DFT results

When a 2D slab of S5 Se1 W3 (+2.25% uniaxial strain along a shortest lattice vector) is calculated with BLYP, the mean electron mass is 0.32 m_e.
When O2 Si1 (Cc, #9) (+3% uniaxial strain along [010], other dimensions held) is calculated with DFT-PBE, the mean electron mass is 0.56 m_e. Measurements on O2 Si1 (amorphous) find an electron mass of 0.5 m_e (film, tunnelling effective mass, thermally grown thin oxide, Fowler-Nordheim tunnelling).
We ran WC on H2 K1 Na1 Te2 (Pm, #6) (+2.4% uniaxial strain along [010]) and found that its mean electron mass is 0.30 m_e.
We ran DFT-PBE on corundum-type In2O3 (R-3c) (+3% biaxial strain in the (0001) plane, other dimensions held) and found that its mean electron mass is 0.12 m_e. As measured, unstrained In2O3 (cubic, Ia-3) has an electron mass of 0.3 m_e.
When Ca3PCl3 (Pm-3m) is calculated with DFT-PBE, the mean electron mass is 0.44 m_e.
We ran DFT-PBEsol on Cl3 Cs1 Li2 (Cmcm, #63) and found that its mean electron mass is 0.43 m_e.
We ran DFT-PBE on Bi1 O6 Sr2 Ta1 (I4/m, #87) and found that its mean electron mass is 0.59 m_e.
We ran DFT-PBEsol on Al1 La1 O6 Sn1 Ti1 (F-43m, #216) and found that its mean electron mass is 1.09 m_e.
We ran DFT-PBE on a sheet of TiSnS4 (+2% biaxial strain in its plane) (remark: doubtful: the gap is so narrow that the bands may be inverted) and found that its mean electron mass is 0.55 m_e.
We ran DFT-PBEsol on Li2H6SeSO10 (P1) (+0.8% biaxial strain in the (010) plane) and found that its mean electron mass is 0.90 m_e.
When Ba1 O6 Sr1 Ti2 (P4/mmm, #123) (on the lattice of BaSrHf2O6) is calculated with DFT-r2SCAN (remark: doubtful), the mean electron mass is 0.71 m_e.
When As1 Bi1 Li2 S6 Sn1 (P3, #143) is calculated with DFT (LDA), the mean electron mass is 0.39 m_e.
We ran DFT-PBEsol on Co3 Rb2 S4 (Fmmm, #69) (remark: doubtful) and found that its mean electron mass is 3.20 m_e.
When HfSiO4 (Imm2) (at 7.5 GPa) is calculated with DFT-PBE, the mean electron mass is 0.62 m_e.
We ran DFT-PBEsol on Mo1 O9 W2 (Cmmm, #65) (+1.2% uniaxial strain along [010]) (remark: doubtful: the gap is so narrow that the bands may be inverted) and found that its mean electron mass is 0.22 m_e.
We ran DFT-r2SCAN on Ge2 Hf1 O8 Sn1 (Cm, #8) and found that its mean electron mass is 0.35 m_e.
When a 2D slab of Bi1 Sb1 Te3 is calculated with DFT-PBE, the mean electron mass is 0.09 m_e.
When Ba1 O6 Pb1 Zr2 (Amm2, #38) is calculated with DFT (LDA), the mean electron mass is 0.61 m_e.
When 8H-ZnS (P6_3mc, #186) is calculated with DFT-r2SCAN, the mean electron mass is 0.20 m_e. As measured, ZnS (phase not stated) has an electron mass of 0.28 m_e (at Γ).
We ran DFT-PBEsol on rutile TiO2 (at 6 GPa) (remark: doubtful) and found that its mean electron mass is 0.80 m_e. In experiments on TiO2 (anatase, I41/amd) at ambient pressure, the electron mass is 1 m_e (single crystal).
When cubic Ba2CaWO6 (+1.6% biaxial strain in the (001) plane) is calculated with DFT-PBEsol, the mean electron mass is 0.83 m_e.
When Li1 P1 Sr1 (P-62m, #189) is calculated with r²SCAN+rVV10, the mean electron mass is 0.38 m_e.
When Nb2 O5 (Pbam, #55) (+0.5% uniaxial strain along [010]) is calculated with WC (remark: doubtful), the mean electron mass is 0.97 m_e. In the lab, unstrained Nb2 O5 (phase not stated) shows an electron mass of 3 m_e (density-of-states).
We ran DFT-PBE on rutile-type VF2 (-1% biaxial strain in the (001) plane) and found that its mean electron mass is 0.58 m_e.